1. ZnSiN2 (R3m), -0.75% uniaxial strain along [11-20]: PET-OMAD-S (machine-learned potential) (remark: without LO-TO splitting) maximum zone-center phonon frequency (no LO-TO splitting) 1002 cm-1
2. Ge5Sn7 (P3m1): MACE-MPA-0 (machine-learned potential) (remark: without LO-TO splitting) maximum zone-center phonon frequency (no LO-TO splitting) 218 cm-1
3. Ga₂Al₂AsSb₃ (R3m), uniaxially strained by -2.25% along [0001], zero transverse strain: GGA-PBEsol (remark: without LO-TO splitting) maximum zone-center phonon frequency (no LO-TO splitting) 340 cm-1
4. SrPbTi₂O₆ (I4mm): MACE-MPA-0 (machine-learned potential) (remark: without LO-TO splitting) maximum zone-center phonon frequency (no LO-TO splitting) 794 cm-1